DFT results

Calculations on AgGaTeSe (Cc) with r²SCAN+rVV10 yield a ratio of bulk to shear moduli (K/G) of 3.21, a longitudinal sound velocity of 3.63 km s⁻¹, a shear wave velocity of 1.70 km s⁻¹, a v_m of 1.91 km s⁻¹, a Debye temperature of 190 K and a minimum phonon thermal conductivity of 0.43 W m⁻¹ K⁻¹. With r²SCAN+rVV10, we obtain for C10H18O4 (P-1) a ratio of bulk to shear moduli (K/G) of 2.23, a longitudinal sound velocity of 4.11 km s⁻¹, a shear wave velocity of 2.18 km s⁻¹, a v_m of 2.44 km s⁻¹, a Debye temperature of 363 K and a minimum phonon thermal conductivity of 1.2 W m⁻¹ K⁻¹. With r²SCAN, we obtain for BiInO2 (P6_3/mmc) (remark: metallic, and in good metals electrons carry most of the heat) a ratio of bulk to shear moduli (K/G) of 3.00, a longitudinal sound velocity of 4.54 km s⁻¹, a shear wave velocity of 2.18 km s⁻¹, a v_m of 2.45 km s⁻¹, a Debye temperature of 285 K and a minimum phonon thermal conductivity of 0.76 W m⁻¹ K⁻¹. Calculations on Rh4Sn3Te (Pm) with r²SCAN (remark: metallic, and in good metals electrons carry most of the heat) yield a ratio of bulk to shear moduli (K/G) of 2.23, a longitudinal sound velocity of 4.72 km s⁻¹, a shear wave velocity of 2.50 km s⁻¹, a v_m of 2.79 km s⁻¹, a Debye temperature of 313 K and a minimum phonon thermal conductivity of 0.77 W m⁻¹ K⁻¹.